Calculated properties

Task: estimate the rev-vdW-DF2 result for Rh(Me-amd)(CO)2 adsorbed on Rh(111) precovered with 11.4 Al per nm² (1.57 nm² cell, Me-amd: N,N'-dimethylacetamidinate) (remark: the surface itself rearranges; the layer rearranges into a higher form than its reference, and a lower one may exist; an adsorbed state may be short-lived; it may split as it lands; the layer has a lower arrangement that the search missed; the search may have missed a lower arrangement of the layer).
Answer: longest Rh-C bond length within the adsorbate 1.90 Å and C-O bond length within the adsorbate 1.16 Å